{"compound": "gallium sesquioxide (Ga2O3)", "space_group": "C2/m", "system": "cleavage through a sheet of interstitial H in the (100) plane, β-Ga2O3-type structure, b < c < a, β = 104°, 11.29 H/nm² (2 per primitive surface cell), charge-neutral cell, cleaved between atomic planes 1.83 Å apart, O-terminated on both faces, H on the relaxed cleaved surfaces", "method": "r2SCAN", "Bader charge of H (the lower of its 2 distinct values) [e]": -0.01, "Bader charge of H (the higher of its 2 distinct values) [e]": 0.02, "shortest H-H distance [Å]": 0.746, "height of H above the outermost host atom (the lower of its 2 distinct values) [Å]": 2.37, "height of H above the outermost host atom (the higher of its 2 distinct values) [Å]": 2.39}
{"compound": "niobium disilicide (NbSi2)", "space_group": "P6222", "system": "migration of the H interstitial, at the top of the highest barrier on the 3D diffusion pathway, 3 Si and 1 Nb neighboring H", "method": "r2SCAN", "Bader charge of H [e]": -0.68, "Bader volume of H [Å³]": 4.2}